{"formula": "thomsenolite (NaCaAlF₆·H₂O)", "xc": "r2SCAN", "electric field gradient (EFG) Vzz at oxygen nuclei [×10²¹ V/m²]": -13.6, "oxygen electric field gradient (EFG) asymmetry parameter": 0.82, "magnitude of e²qQ/h at the O site [MHz]": 8.39, "max. NQR freq. (O) [MHz]": 2.29}
{"formula": "NaIn₂AlCl₆", "sg": "P3̄m1", "xc": "r2SCAN+rVV10", "electric field gradient (EFG) Vzz at chlorine nuclei [×10²¹ V/m²]": 7.70, "chlorine electric field gradient (EFG) asymmetry parameter": 0.41, "magnitude of e²qQ/h at the Cl site [MHz]": 15.2, "max. NQR freq. (Cl) [MHz]": 7.81}
{"formula": "Rh4Zn5Ge", "sg": "C2/m", "xc": "r2SCAN", "electric field gradient (EFG) Vzz at germanium nuclei [×10²¹ V/m²]": 9.16, "germanium electric field gradient (EFG) asymmetry parameter": 0.50, "magnitude of e²qQ/h at the Ge site [MHz]": 43.4, "max. NQR freq. (Ge) [MHz]": 7.09}
{"formula": "La₃VO₅(OH)₃", "sg": "P2₁/m", "xc": "r2SCAN+U", "electric field gradient (EFG) Vzz at vanadium nuclei [×10²¹ V/m²]": 11.5, "vanadium electric field gradient (EFG) asymmetry parameter": 0.06, "magnitude of e²qQ/h at the V site [MHz]": 14.4, "max. NQR freq. (V) [MHz]": 3.09}
{"formula": "ScTiFeSi2", "sg": "C2/m", "xc": "r2SCAN", "electric field gradient (EFG) Vzz at scandium nuclei [×10²¹ V/m²]": -1.55, "scandium electric field gradient (EFG) asymmetry parameter": 0.14, "magnitude of e²qQ/h at the Sc site [MHz]": 8.25, "max. NQR freq. (Sc) [MHz]": 1.76, "electric field gradient (EFG) Vzz at titanium nuclei [×10²¹ V/m²]": -3.59, "titanium electric field gradient (EFG) asymmetry parameter": 0.79}
{"formula": "Ca3AlSi3", "sg": "C2/m", "xc": "r2SCAN", "electric field gradient (EFG) Vzz at aluminum nuclei [×10²¹ V/m²]": 0.32, "aluminum electric field gradient (EFG) asymmetry parameter": 0.56, "magnitude of e²qQ/h at the Al site [MHz]": 1.13, "max. NQR freq. (Al) [MHz]": 0.321}
{"formula": "sodium tetrathiovanadate", "sg": "P4̄2₁c", "xc": "r2SCAN", "electric field gradient (EFG) Vzz at vanadium nuclei [×10²¹ V/m²]": -0.57, "vanadium electric field gradient (EFG) asymmetry parameter": 0.08, "magnitude of e²qQ/h at the V site [MHz]": 0.714, "max. NQR freq. (V) [MHz]": 0.153}
{"formula": "La3Y3MgS8", "sg": "R-3m", "xc": "r2SCAN", "electric field gradient (EFG) Vzz at magnesium nuclei [×10²¹ V/m²]": 0.09, "magnesium electric field gradient (EFG) asymmetry parameter": 0.00, "magnitude of e²qQ/h at the Mg site [MHz]": 0.426, "max. NQR freq. (Mg) [MHz]": 0.128}
{"formula": "AgMnSnS₄", "sg": "Imma", "xc": "r2SCAN", "electric field gradient (EFG) Vzz at silver nuclei [×10²¹ V/m²]": 1.20, "silver electric field gradient (EFG) asymmetry parameter": 0.69, "electric field gradient (EFG) Vzz at manganese nuclei [×10²¹ V/m²]": -0.85, "manganese electric field gradient (EFG) asymmetry parameter": 0.31, "magnitude of e²qQ/h at the Mn site [MHz]": 6.82, "max. NQR freq. (Mn) [MHz]": 2.01}
{"formula": "AcAl(PO₄)₂", "sg": "C2/m", "xc": "r2SCAN", "electric field gradient (EFG) Vzz at aluminum nuclei [×10²¹ V/m²]": -1.93, "aluminum electric field gradient (EFG) asymmetry parameter": 0.04, "magnitude of e²qQ/h at the Al site [MHz]": 6.83, "max. NQR freq. (Al) [MHz]": 2.05, "electric field gradient (EFG) Vzz at actinium nuclei [×10²¹ V/m²]": -42.6, "actinium electric field gradient (EFG) asymmetry parameter": 0.04}
{"formula": "SrPdF₄", "sg": "Fddd", "xc": "r2SCAN", "electric field gradient (EFG) Vzz at strontium nuclei [×10²¹ V/m²]": -3.09, "strontium electric field gradient (EFG) asymmetry parameter": 0.31, "magnitude of e²qQ/h at the Sr site [MHz]": 22.8, "max. NQR freq. (Sr) [MHz]": 3.76, "electric field gradient (EFG) Vzz at fluorine nuclei [×10²¹ V/m²]": 12.7, "fluorine electric field gradient (EFG) asymmetry parameter": 0.11}
{"formula": "CaLa₅Te₆", "sg": "C2/m", "xc": "r2SCAN+rVV10", "electric field gradient (EFG) Vzz at calcium nuclei [×10²¹ V/m²]": -0.04}
{"formula": "YNiRuGe2", "sg": "I-4m2", "xc": "r2SCAN", "electric field gradient (EFG) Vzz at yttrium nuclei [×10²¹ V/m²]": -3.12, "yttrium electric field gradient (EFG) asymmetry parameter": 0.00, "electric field gradient (EFG) Vzz at nickel nuclei [×10²¹ V/m²]": -1.36, "nickel electric field gradient (EFG) asymmetry parameter": 0.00, "magnitude of e²qQ/h at the Ni site [MHz]": 5.32, "max. NQR freq. (Ni) [MHz]": 2.66}
{"formula": "CsYPuBr₆", "sg": "P3̄1c", "xc": "r2SCAN+U", "electric field gradient (EFG) Vzz at bromine nuclei [×10²¹ V/m²]": -7.62, "bromine electric field gradient (EFG) asymmetry parameter": 0.83, "magnitude of e²qQ/h at the Br site [MHz]": 56.9, "max. NQR freq. (Br) [MHz]": 31.5}
{"formula": "SrAg₄Al₄", "sg": "I4/m", "xc": "r2SCAN", "electric field gradient (EFG) Vzz at strontium nuclei [×10²¹ V/m²]": 5.42, "strontium electric field gradient (EFG) asymmetry parameter": 0.00, "magnitude of e²qQ/h at the Sr site [MHz]": 40.0, "max. NQR freq. (Sr) [MHz]": 6.66, "electric field gradient (EFG) Vzz at silver nuclei [×10²¹ V/m²]": 12.1, "silver electric field gradient (EFG) asymmetry parameter": 0.16}
{"formula": "Cr₄GaAl", "sg": "Cmmm", "xc": "r2SCAN", "electric field gradient (EFG) Vzz at gallium nuclei [×10²¹ V/m²]": -1.18, "gallium electric field gradient (EFG) asymmetry parameter": 0.07, "magnitude of e²qQ/h at the Ga site [MHz]": 4.90, "max. NQR freq. (Ga) [MHz]": 2.45, "electric field gradient (EFG) Vzz at aluminum nuclei [×10²¹ V/m²]": -0.74, "aluminum electric field gradient (EFG) asymmetry parameter": 0.04}